Simulation summary

r2SCAN+rVV10 predicts that the etch step (*O)3Si(CH3) + HF(g) + HF(g) → (*O)2SiF(CH3) + *OH + HF(g) (HF breaking the Si-O back bond, with a second HF as the proton's relay) on a-SiO₂ with a surface Si-CH₃ concentration of 4.1 × 10¹⁴ cm⁻² (at the Si that starts bonded to O at 1.61, O at 1.64, O at 1.66 and C at 1.84 Å, whose 1.66 Å bond breaks, 1.45 nm² cell) (remark: one patch of a glass that a learned potential made; one site of one small amorphous model) has a lower bound on the magnitude of the TS imaginary frequency of 352 cm⁻¹.